Computed values

## ScRuGa3 in Pm-3m
hybrid DFT (HSE06) results
density of states within about 0.4 eV of the Fermi level: 0.275 states/eV per atom

## Pd3Te4 in Fd-3m
vdW-DF3-opt1 results
remark: doubtful: it includes the strain energy of another functional's geometry
energy of formation: -0.25 eV per atom

## Ra2GeO4 in I4/mmm, (001) surface, 6.7 Å film
r2SCAN-L results
remark: doubtful: it includes the strain energy of another functional's geometry
surface energy: 0.27 J/m²

## Ba, (0001) surface slab, thickness ≈ 14 Å, Eu substituted for the outermost Ba
HSE12 results
net moment: 3.86 μB per atom

## ZrRh6Ge4 in P-6m2
r2SCAN-L results
density of states within about 0.4 eV of the Fermi level: 0.483 states/eV per atom

## cuprite (Cu2O), tin on the copper site, substitution level 1/16
hybrid DFT (HSE06) results
theoretical widest gap near the Fermi level: 1.119 eV
theoretical gap between filled and empty levels: 0.000 eV
lab value: undoped Cu2O (Pn-3m): band gap = 2.0 eV (0 K)

## BSe in P-3m1, two-dimensional structure, 3-layer
rVV10 results
cleavage energy: 0.36 J/m²

## La5Ag in P4/mmm, cadmium on the silver site, substitution level 1/4
DFT (r2SCAN) results
lattice constant a: 3.820 Å
lattice constant c: 13.99 Å
mean distance from the doped site to its 8 nearest neighbours: 3.344 Å
change in volume per atom: 0.946 %

## Zr5Ru in C2/m, (100) face, 5.1 Å thin film
optB88-vdW results
remark: doubtful: it includes the strain energy of another functional's geometry
surface energy: 1.73 J/m²

## MnPt2Se6, neutral platinum vacancy in a sheet, 27-site supercell, all Δμ = 0 relative to the elemental phases
DFT (PBEsol) results
defect formation energy: 2.63 eV

## SrPd6Sb4 in P-6m2, neutral Pd-on-Sb antisite (9-fold site), 33-atom cell
DFT (r2SCAN) results
density of states within about 0.4 eV of the Fermi level: 0.506 states/eV per atom

## Zn8SeTe7 in Cm, neutral Zn interstitial, 32-atom cell, from the pure elements
WC results
remark: doubtful: it includes the strain energy of another functional's geometry
defect formation energy: 1.64 eV

## Cu3Au-type TiPt3, magnesium on the titanium site, substitution level 1/8
MACE-MPA-0 (machine-learned potential) results
substitution energy: 0.30 eV

## BaMgZn2Al2 in P-3m1, neutral aluminum vacancy, 24-site supercell, all Δμ = 0 relative to the elemental phases
N12 results
remark: doubtful
defect formation energy: 0.79 eV

## NiAgCu4Al2 in R3m, (11-20) surface, 4.1 Å film
DFT (r2SCAN) results
surface energy: 1.43 J/m²

## ordered Hf0.5Ti0.5O2 in Pnc2, neutral hafnium vacancy, 24-atom simulation cell
HISS results
remark: doubtful
theoretical widest gap near the Fermi level: 2.109 eV
lab value: Hf0.5Ti0.5O2 (orthorhombic, Pbcn): optical gap = 3.42 eV (film, annealed, indirect allowed transition, XPS Hf:Ti 0.38:0.62, optical absorption)

## Cr2GaN in R3m, (11-20) face, 4.2 Å thin film
DFT (PBEsol) results
net moment: 0.53 μB per atom

## H-phase Ti2AlC, zinc on the titanium site, substitution level 1/16
vdW-DF-cx results
density of states within about 0.4 eV of the Fermi level: 0.483 states/eV per atom

## Zr6RuSn2 in P-62m, neutral tin vacancy, 27-atom simulation cell
DFT (r2SCAN) results
density of states within about 0.4 eV of the Fermi level: 0.992 states/eV per atom

## FeRh4AuGa2 in P4/mmm, neutral Fe-on-Au antisite, 32-atom cell, from the pure elements
DFT (PBEsol) results
defect formation energy: -0.40 eV

## Sc4AsTe3 in I4/mmm, bromine on the tellurium site (site 1 of 2), substitution level 1/12
DFT (LDA) results
density of states within about 0.4 eV of the Fermi level: 0.672 states/eV per atom

## La2Au4CuGa3 in P-4m2, cadmium on the gold site (site 2 of 3), substitution level 1/16
DFT (PBEsol) results
lattice constant a: 4.434 Å
lattice constant c: 10.24 Å
mean distance from the doped site to its 4 nearest neighbours: 2.691 Å
change in volume per atom: 0.454 %

## Mg2Ir3Zn3 in Amm2
MACE-MPA-0 (machine-learned potential) results
shear modulus (Hill average): 53.40 GPa
Young's modulus (Hill average): 142.2 GPa
Poisson's ratio (Hill average): 0.331
longitudinal speed of sound in a polycrystal: 4.369 km/s
transverse speed of sound in a polycrystal: 2.195 km/s
elastic Debye temperature: 294.7 K

## Li2CaMgCl6 in R3, antimony on the magnesium site, substitution level 1/4
PBEsol+D3(BJ) results
theoretical widest gap near the Fermi level: 2.233 eV
theoretical gap between filled and empty levels: 0.906 eV